crystal	symmetry	system	theory	remark	result
H/Si(001)-(2×1) (fully covered apart from the reacting sites)	-	band of the rock of NH2 bonded to Ge (one mode per cell) at the reacting site after the step NH3(g) → NH2* + H* (at the two atoms of one dimer (bare Ge and bare Ge)), slab model with a cell area of 2.4 nm²	PBEsol	the product may have lower forms	ν̃_harm 850 cm-1
wurtzite GaN	-	gallium-site germanium adjacent to a nitrogen self-interstitial, charge 0, Cs symmetry, local vibrational mode: the highest of 5, mainly a stretch of N-N	r2SCAN	-	ν$_{harm}$ 1107 cm-1; harmonic wavenumber after ¹⁴N → ¹⁵N isotopic substitution at the defect N atom 1092 cm-1; harmonic LVM frequency (¹⁵N instead of ¹⁴N on one atom 1.43 Å away from the defect nitrogen) 1087 cm-1
bixbyite In2O3	Ia-3	P on In's site, charge +2, C2 symmetry, local vibrational mode: the highest of 4	RPBE at r2SCAN's lattice	its lab check passed, but had no case like this	ν$_{harm}$ 927 cm-1
amorphous SiO2 with 4.1 OH per nm²	-	band of the O-H stretch of hydrogen-bonded OH bonded to Si (the 2nd highest in wavenumber of 3 such; one mode per cell) at the reacting site before the step O-H* + O-Hf(C5H5)(NMe2)2* → (O)2Hf(C5H5)(NMe2)* + HNMe2 (earlier: HfCp(NMe2)3 binds at O-H and loses NMe2 as HNMe2), 1.5 nm² cell	rev-vdW-DF2	such values missed their lab check in r2SCAN+rVV10; one small patch, and a learned potential made the glass	ν̃_harm 3273 cm-1
surface-hydroxylated α-Al$_{2}$O$_{3}$(0001) with bridge-bonded OH at an areal density of 15.3 nm⁻²	-	band of the bend of OH bonded to two Al (the highest in wavenumber of 3 such; one mode per cell) at the reacting site after the step O-H* + Hf(OMe)4 → O-Hf(OMe)3* + MeOH, slab model with a cell area of 1.4 nm²	rev-vdW-DF2	such values missed their lab check in r2SCAN+rVV10; the product may have lower forms	ν̃_harm 1099 cm-1
adsorbate-free β-Si$_{3}$N$_{4}$(0001) surface	-	band of the C-C stretch of CH3 bonded to C (mixed with the rock of CH3 bonded to C; the lower in wavenumber of 2 such; one mode per cell) at the reacting site after the step Hf(NEtMe)4 → Hf(NEtMe)3* + NEtMe*, slab model with a cell area of 1.5 nm²	PBEsol	such values missed their lab check in r2SCAN+rVV10; the product may have lower forms	ν̃_harm 898 cm-1
hydroxylated m-HfO$_{2}$($\bar{1}$11) (2.3 terminal OH and 2.3 μ-OH per nm²)	-	band of the skeletal bend at C bonded to C and two O (mixed with the skeletal bend at Hf bonded to seven O; symmetric C-F stretch of CF bonded to C and two F; the higher in wavenumber of 2 such; one mode per cell) at the reacting site after the step OH* + CF3COOH → O2CCF3* + H2O, slab model with a cell area of 1.3 nm²	rev-vdW-DF2	such values missed their lab check in r2SCAN+rVV10; the product may have lower forms	ν̃_harm 823 cm-1
gaseous POI	-	name: iodooxophosphorus	ωB97X-D3(BJ)	-	harmonic wave number ν̃ of vibration 1 of 3 in order of increasing energy 233 cm-1; harmonic wave number ν̃ of vibration 2 of 3 in order of increasing energy 394 cm-1; harmonic wave number ν̃ of vibration 3 of 3 in order of increasing energy 1320 cm-1